DFT results

- hydroxylated (1̄11) face of monoclinic-phase ZrO₂ bearing 4.5 bridging OH groups per square nanometer, Mo atom (bonded to O and 4 Cl, and to 2 O of the surface) of intact adsorbed MoOCl4, areal coverage of 0.75 per square nanometer: PBEsol ΔSCF on r²SCAN+rVV10 geometries (remark: its lab check passed, but had no case like this; its calibration, in a metal, may not carry over; a bond of the surface opens; less sure, as electrons probably drifted into a level that the hole pulls down; functionals disagree widely; less sure for a transition metal in a compound) Mo 3d5/2 binding energy (referenced to the vacuum level of the adsorbate-free surface, calibrated to one measured line) 237.01 eV
- ferroelectric Pca2_1 Hf₀.₅Zr₀.₅O₂(001) film sandwiched between Mo(110) electrodes under short-circuit conditions, 8 cation planes thick, ordered alloy, bcc Mo strained to fit the film, abrupt single-domain model, polarization counted from cubic fluorite, with 1/2 O added for each outermost cation at its top interface, at the top electrode: PBEsol on r²SCAN+rVV10 geometries (remark: the same calculation in r2SCAN+rVV10 missed its lab check; includes any change in the interface's bonding) n-type Schottky barrier for P away from the electrode relative to P toward it -0.19 eV
- amorphous GaZnO_x (Ga/Zn = 2/1), Ga atom (bonded to 4 O; 2.38 Å from the defect) at interstitial H (charge +1; as a hydroxyl; nearest metals Zn at 2.3 Å, Ga at 2.4 Å, Zn at 2.5 Å, Ga at 2.7 Å and Ga at 3.2 Å): r2SCAN meta-GGA (remark: such values missed their lab check; a learned potential made the glass; includes a lasting rearrangement of the glass) C_Q (e²qQ/h) of ⁷¹Ga 12.8 MHz, asymmetry ηQ of the quadrupole coupling tensor 0.61
- Al₂O₃-on-Al₀.₂₅Ga₀.₇₅N heterostructure with (0001) substrate orientation, N atom (bonded to 2 Al at 1.92 to 1.99 Å and 2 Ga at 1.94 to 1.96 Å; 3.2 Å from the defect's centre; 0.8 Å into the Al0.25Ga0.75N from the interface at the N face (000-1) of Al0.25Ga0.75N) at an N dangling bond (backed by three Ga) with O in place of the N (charge 0; 1.2 Å into the Al0.25Ga0.75N from the interface at the N face (000-1) of Al0.25Ga0.75N) in a stack: r²SCAN ΔSCF on HSE06 geometries (remark: atoms' shifts narrowly missed their lab check; one small model of the interface; the glass has partly ordered) N 1s CLS vs. the mean BE in the defect-free Al₀.₂₅Ga₀.₇₅N interior 0.05 eV
- zinc-blende GaP (F-43m), Nb on Ga's site, net spin 1 μB at charge +1 and 2 μB at charge 0: r2SCAN meta-GGA (remark: such energies were too low in their lab check) classical (Franck-Condon) emission energy for radiative electron capture at charge +1 1.43 eV, vertical photoionization energy for electron emission from charge state 0 1.65 eV, vertical emission energy for radiative hole capture at charge state 0 0.20 eV, vertical photoionisation energy for hole release from charge state +1 0.42 eV
- monoclinic (P21/c) Hf0.25Zr0.75O2 with Ti on 3.12% of the cation sites, stress-free, one quasi-random Zr24Hf7TiO64 cell: r²SCAN+rVV10 (remark: not checked against measurements) theoretical electronic band gap (counting any defect levels) 3.4 eV
- hydroxylated (001) face of monoclinic-phase HfO₂ bearing 7.6 bridging OH groups per square nanometer, C atom (bonded to O and 2 C) of intact adsorbed hexafluoroacetylacetone (enol), areal coverage of 0.95 per square nanometer: r²SCAN ΔSCF on r²SCAN+rVV10 geometries (remark: its lab check passed, but had no case like this; at best metastable, as a reacted form is lower) C 1s binding energy (referenced to the vacuum level of the adsorbate-free surface, calibrated to one measured line) 291.80 eV
- gas-phase dissociation IrCp(CO)(thf) → IrCp(thf) + CO, thf: tetrahydrofuran: r²SCAN-D4//ωB97X-D3(BJ) (remark: not checked against measurements; a ground state's spin is unsure) BDE at 0 K 3.14 eV